Ni overlayer of adatoms on Si-terminated NiSi2(111), surface cell area 1.15 nm² by r2SCAN+rVV10//rev-vdW-DF2 (remark: not checked against measurements) => mean formation energy per adsorbate at 0.9 per nm², against Ni(s) -0.28 eV, mean formation energy per adsorbate at 2.6 per nm², against Ni(s) -0.32 eV
an adlayer of MoCp on Si-terminated tetragonal MoSi2(112), 1.65 nm² cell by optB88-vdW//rev-vdW-DF2 (remark: not checked against measurements) => average formation energy per adsorbed species at 0.6 per square nanometre, referred to solid molybdenum and the gases CH4 and H2 3.46 eV, average formation energy per adsorbed species at 1.2 per square nanometre, referred to solid molybdenum and the gases CH4 and H2 3.39 eV, average formation energy per adsorbed species at 1.8 per square nanometre, referred to solid molybdenum and the gases CH4 and H2 3.43 eV, average formation energy per adsorbed species at 2.4 per square nanometre, referred to solid molybdenum and the gases CH4 and H2 3.45 eV, average formation energy per adsorbed species at 3.0 per square nanometre, referred to solid molybdenum and the gases CH4 and H2 3.69 eV, average formation energy per adsorbed species at 3.6 per square nanometre, referred to solid molybdenum and the gases CH4 and H2 3.94 eV